In<sub>12</sub>Ga<sub>4</sub>Ir<sub>2</sub>O<sub>15</sub> (No. 34)
functional: r2SCAN
cell volume per atom: 15 Å³ per atom